We ran HSE06 on r²SCAN geometries on an O atom (bonded to 1 In, 2 Ga and 1 Zn; 2.57 Å from the defect) at an O vacancy (charge +2; the missing O was bonded to 1 In, 1 Ga and 2 Zn; nearest metals In at 2.3 Å, Zn at 2.4 Å, Zn at 2.5 Å, Ga at 2.8 Å and Zn at 3.4 Å) in amorphous InGaZnO4 of low density (5.24 g/cm³) (remark: such values missed their lab check; a learned potential made the glass) and found that its quadrupole coupling C_Q of ¹⁷O is 4.35 MHz.
We ran DFT-r2SCAN on an O atom (neighbours Ga at 1.82 Å (which has 4 O), Zn at 2.06 Å (4 O), Zn at 2.06 Å (4 O), In at 2.33 Å (5 O); 3.4 Å from the defect) at an O vacancy holding one H (charge +1; as H on metal; the missing O was bonded to 3 In; nearest metals In at 2.0 Å, In at 2.5 Å, Zn at 2.8 Å, In at 2.9 Å and In at 3.3 Å) in a-In–Ga–Zn–O with cation ratio In:Ga:Zn = 4:2:3 (remark: such values missed their lab check; a learned potential made the glass) and found that its quadrupole coupling C_Q of ¹⁷O is -2.91 MHz and its field-gradient asymmetry η is 0.77.
We ran r²SCAN with semicore states on an O atom (bonded to 2 Ga and 1 Zn at 1.86 to 1.89 Å) in a-In–Ga–Zn–O with cation ratio In:Ga:Zn = 1:1:4 (pristine structure from quench run 3) (remark: such values missed their lab check; a learned potential made the glass) and found that its quadrupole coupling C_Q of ¹⁷O is 5.51 MHz.
When an O atom (bonded to 2 In and 1 Ga at 1.83 to 2.20 Å) in a-In–Ga–Zn–O with cation ratio In:Ga:Zn = 1:2:1 (pristine structure from quench run 3) is calculated with LAK on r²SCAN geometries (remark: such values missed their lab check; a learned potential made the glass), the quadrupole coupling C_Q of ¹⁷O is 3.93 MHz.
We ran LAK on r²SCAN geometries on an O atom (bonded to 1 Ga and 2 Zn; 2.88 Å from the defect) at interstitial H (charge -1; as a hydroxyl; nearest metals Zn at 2.5 Å, Zn at 2.6 Å, In at 2.7 Å, Ga at 3.0 Å and Zn at 3.0 Å) in amorphous In-Ga-Zn oxide (In:Ga:Zn = 1:3:6) (remark: such values missed their lab check; a learned potential made the glass; it may ionize in a larger cell; metals trap two of the electrons, and in HSE06 such forms are almost never as stable as charge +1; includes a lasting rearrangement of the glass) and found that its quadrupole coupling C_Q of ¹⁷O is 3.66 MHz.
We ran DFT-r2SCAN on an O atom (bonded to 1 In and 2 Ga; 3.14 Å from the defect) at interstitial H (charge -1; as H on metal; nearest metals In at 1.7 Å, In at 3.1 Å, In at 3.2 Å, Ga at 3.4 Å and Ga at 3.5 Å) in a-In–Ga–Zn–O with cation ratio In:Ga:Zn = 2:2:1 (remark: such values missed their lab check; a learned potential made the glass; usually not the lowest form at this charge; includes a lasting rearrangement of the glass) and found that its quadrupole coupling C_Q of ¹⁷O is 5.70 MHz and its field-gradient asymmetry η is 0.24.
We ran HSE06 on r²SCAN geometries on an O atom (bonded to 1 In, 1 Ga and 1 Zn; to 2 In, 1 Ga and 1 Zn without the defect; 2.63 Å from the defect) at an O vacancy holding one H (charge -1; as H on metal; the missing O was bonded to 1 In, 1 Ga and 2 Zn; nearest metals In at 1.7 Å, In at 2.1 Å, Zn at 2.2 Å, Ga at 2.7 Å and Zn at 3.2 Å) in a-In–Ga–Zn–O with cation ratio In:Ga:Zn = 1:1:2 (remark: such values missed their lab check; a learned potential made the glass; metals trap two of the electrons, and in HSE06 such forms are almost never as stable as charge +1; includes a lasting rearrangement of the glass; the sign means little, as η is near 1) and found that its quadrupole coupling C_Q of ¹⁷O is 3.69 MHz.
When an O atom (bonded to 3 Ga; 3.80 Å from the defect) at interstitial H (charge +1; as a hydroxyl; nearest metals Ga at 2.4 Å, Ga at 2.5 Å, Ga at 2.7 Å, Ga at 3.1 Å and Ga at 3.3 Å) in Ga2O3 in the amorphous phase is calculated with DFT-r2SCAN (remark: such values missed their lab check; a learned potential made the glass; includes a lasting rearrangement of the glass), the quadrupole coupling C_Q of ¹⁷O is 5.78 MHz and the field-gradient asymmetry η is 0.44.